{"formula": "PtRbAtO6", "sg": "P312", "xc": "r²SCAN", "mean Bader basin volume V_Bader of Rb [Å3]": 27.2, "mean Bader basin volume V_Bader of Pt [Å3]": 12.2, "mean Bader basin volume V_Bader of At [Å3]": 12.8, "mean Bader basin volume V_Bader of O [Å3]": 15.8}
{"formula": "Zr10Ge6C", "sg": "P-31m", "xc": "r²SCAN", "number of 4d electrons per zirconium atom in filled states": 3.0, "EF-referenced center of mass of the occupied Zr 4d partial DOS [eV]": -1.98, "number of 4s electrons per germanium atom in filled states": 1.3, "EF-referenced center of mass of the occupied Ge 4s partial DOS [eV]": -8.82, "number of 4p electrons per germanium atom in filled states": 3.1, "EF-referenced center of mass of the occupied Ge 4p partial DOS [eV]": -2.71}
{"formula": "potassium indium gallium bromide (KInGa2Br8)", "sg": "P-3", "xc": "r2SCAN + spin-orbit coupling", "SOC-induced valence-band spin splitting [meV]": 0.00, "VB spin-splitting coefficient α [eV Å]": 0.00, "spin-orbit-induced spin splitting in the conduction band [meV]": 0.00, "k-linear conduction-band spin-splitting coefficient [eV Å]": 0.00}
{"formula": "La3Al4", "sg": "Immm", "xc": "r²SCAN", "number of 5d electrons per lanthanum atom in filled states": 2.1, "EF-referenced center of mass of the occupied La 5d partial DOS [eV]": -1.29, "number of 4f electrons per lanthanum atom in filled states": 0.1, "EF-referenced center of mass of the occupied La 4f partial DOS [eV]": -1.04, "number of 3p electrons per aluminum atom in filled states": 2.2, "EF-referenced center of mass of the occupied Al 3p partial DOS [eV]": -1.66}
{"formula": "Sr-Pt-In compound Sr5PtIn2", "sg": "Pbam", "xc": "r²SCAN", "ρλ product along the least favorable axis [×10⁻¹⁶ Ω m²]": 79.2, "transport spin polarisation [%]": 15}
{"formula": "AsSeI", "sg": "P21/c", "xc": "r2SCAN+rVV10", "B0 [GPa]": 15}
{"formula": "Sc4GaSbO", "sg": "Cmcm", "xc": "r²SCAN", "NN Sc–O separation [Å]": 2.11, "NN Sc–Ga separation [Å]": 2.85, "NN Sc–Sb separation [Å]": 2.92}
{"formula": "Rb4HCl2F", "sg": "P2/m", "xc": "r2SCAN+rVV10", "E_hull [meV/atom]": 27, "cohesive energy Ec [eV/atom]": 3.06, "D_calc [g/cm3]": 3.10}
{"formula": "Hf-Co-Zn compound HfCoZn3", "sg": "P21/m", "xc": "r²SCAN", "Bader partial charge averaged over Hf sites [e]": 1.47, "Bader partial charge averaged over Co sites [e]": -1.02, "Bader partial charge averaged over Zn sites [e]": -0.15}
{"formula": "VNi5Pt2", "sg": "Pbam", "xc": "r²SCAN", "cell volume per atom [A^3/atom]": 12}
{"formula": "Zr-Mn-Ga compound Zr6MnGa2", "sg": "P-62m", "xc": "r²SCAN", "NN Zr–Mn separation [Å]": 2.63, "NN Zr–Ga separation [Å]": 2.94}
{"formula": "C20H22N2O", "sg": "P1", "xc": "r2SCAN+rVV10", "CBM effective mass [m₀]": 7.30}
{"formula": "copper cadmium manganese sulfide (Cu2CdMnS4)", "sg": "I-42m", "xc": "r²SCAN", "Bader partial charge averaged over Cu sites [e]": 0.64, "Bader partial charge averaged over Cd sites [e]": 0.93, "Bader partial charge averaged over Mn sites [e]": 1.23, "Bader partial charge averaged over S sites [e]": -0.86}
{"formula": "yttrium bismuth oxide (Y3Bi5O12)", "sg": "I-43m", "xc": "HSE06", "calculated bandgap energy [eV]": 3.9}
{"formula": "K2Ru(SO4)2·6H2O", "sg": "P21/c", "xc": "r²SCAN", "E_hull [meV/atom]": 27, "cohesive energy Ec [eV/atom]": 3.93, "D_calc [g/cm3]": 2.47}
{"formula": "Ca3NiCu", "sg": "P21/m", "xc": "r²SCAN", "mean Bader basin volume V_Bader of Ca [Å3]": 17.6, "mean Bader basin volume V_Bader of Ni [Å3]": 29.5, "mean Bader basin volume V_Bader of Cu [Å3]": 46.5}
{"formula": "NiTiP2O8", "sg": "P21/m", "xc": "r2SCAN+U shifted to the HSE06 gap", "E_onset (direct absorption, α = 1/μm) [eV]": 4.28, "calculated absorption onset energy minus bandgap [eV]": 0.09, "E_onset (direct absorption, α = 10/μm) [eV]": 4.43, "α_dir(589 nm) [per μm]": 0.00, "ideal solar cell efficiency η (thickness L = 0.5 μm, direct absorption) [%]": 0.0}
{"formula": "zirconium copper antimonide (Zr5CuSb3)", "sg": "P63/mcm", "xc": "r²SCAN", "ε2 at 0.5 eV excluding the intraband (Drude) term": 69, "ε2 at 0.75 eV excluding the intraband (Drude) term": 42, "ε2 at 1 eV excluding the intraband (Drude) term": 31, "ε2 at 1.25 eV excluding the intraband (Drude) term": 26, "ε2 at 1.5 eV excluding the intraband (Drude) term": 19, "ε2 at 2 eV excluding the intraband (Drude) term": 19}
{"formula": "Ni2EuB2C", "sg": "I4/mmm", "xc": "r²SCAN", "calculated bandgap energy [eV]": 0.0}
{"formula": "BaSrZn4", "sg": "Imm2", "xc": "r²SCAN", "mean Bader basin volume V_Bader of Ba [Å3]": 28.0, "mean Bader basin volume V_Bader of Sr [Å3]": 20.9, "mean Bader basin volume V_Bader of Zn [Å3]": 24.7}
{"formula": "Sc-Mg-Al compound Sc2Mg3Al3", "sg": "P-6m2", "xc": "r²SCAN", "ωp [eV]": 3.96, "root mean square (RMS) electron velocity on the Fermi surface [×10⁵ m/s]": 4.52, "resistivity–mean free path product (ρλ) [×10⁻¹⁶ Ω m²]": 16.3, "plasma frequency along the direction where it is lowest [eV]": 3.85, "maximum plasma energy ħω_p [eV]": 4.17, "ρ0λ along the best axis [×10⁻¹⁶ Ω m²]": 12.7}
{"formula": "Sc3MgRh", "sg": "C2/m", "xc": "r²SCAN", "scandium 3d density of states at the Fermi energy per eV per scandium atom": 0.73, "rhodium 4d density of states at the Fermi energy per eV per rhodium atom": 0.36}
{"formula": "La-Rh compound La7Rh5", "sg": "C2/m", "xc": "r²SCAN", "elastic constant C44 [GPa]": 6.9, "elastic constant C55 [GPa]": 18.0, "elastic constant C66 [GPa]": 23.8, "elastic constant C15 [GPa]": -1.1, "elastic constant C25 [GPa]": -0.4, "elastic constant C35 [GPa]": 2.9}
{"formula": "indium sulfide (InS)", "sg": "R-3m", "xc": "r2SCAN+rVV10", "energy separation between the two highest valence bands [eV]": 1.34}
{"formula": "K3IF8", "sg": "I4/mmm", "xc": "r²SCAN", "conduction-band effective mass parallel to the ab plane [m₀]": 3.4, "effective electron mass in the c direction [m₀]": 6.5}
{"formula": "magnesium hafnium zirconium nitride (MgHf3Zr4N8)", "sg": "R-3m", "xc": "r²SCAN", "ωp [eV]": 5.97, "root mean square (RMS) electron velocity on the Fermi surface [×10⁵ m/s]": 7.55, "resistivity–mean free path product (ρλ) [×10⁻¹⁶ Ω m²]": 11.1, "plasma frequency along the direction where it is lowest [eV]": 5.50, "maximum plasma energy ħω_p [eV]": 6.18, "ρ0λ along the best axis [×10⁻¹⁶ Ω m²]": 10.4}
{"formula": "Zr-Cu-Al compound ZrCu2Al5", "sg": "I4/mmm", "xc": "r²SCAN", "principal component of the electric field gradient at the zirconium site [×10²¹ V/m²]": -0.18, "EFG asymmetry (Zr)": 0.00, "Zr quadrupolar coupling constant CQ (absolute value) [MHz]": 0.762, "highest ν_NQR(Zr) [MHz]": 0.229, "principal component of the electric field gradient at the copper site [×10²¹ V/m²]": 0.77, "EFG asymmetry (Cu)": 0.00}
{"formula": "BaV2O14H2Se4", "sg": "P21/c", "xc": "r2SCAN+U", "V magnetic moment [Bohr magnetons]": 0.72}
{"formula": "SrHgBr4", "sg": "I41/a", "xc": "r2SCAN+rVV10 shifted to the HSE06 gap", "long-wavelength limit of the optical refractive index n∞": 2.00, "electronic contribution to the dielectric constant": 3.98, "refractive index at a wavelength of 589 nm": 2.08, "long-wavelength Δn": 0.071, "Δn at 589 nm": 0.086, "Abbe no.": 14}
{"formula": "NaSCN·2H2O", "sg": "P-1", "xc": "r2SCAN+rVV10", "calculated bandgap energy [eV]": 4.8}
{"formula": "Nd4NaN2I7", "sg": "Pna21", "xc": "r2SCAN+rVV10", "remark": "4f levels left out", "E_hull [meV/atom]": 0.0, "D_calc [g/cm3]": 5.53, "ΔHf (incl. SOC) [eV/atom]": -1.699}
{"formula": "Ti-V-Pt compound TiV5Pt2", "sg": "P-4m2", "xc": "r²SCAN", "number of 3d electrons per titanium atom in filled states": 3.0, "EF-referenced center of mass of the occupied Ti 3d partial DOS [eV]": -2.07, "number of 3d electrons per vanadium atom in filled states": 3.9, "EF-referenced center of mass of the occupied V 3d partial DOS [eV]": -1.83, "number of 5d electrons per platinum atom in filled states": 8.7, "EF-referenced center of mass of the occupied Pt 5d partial DOS [eV]": -4.85}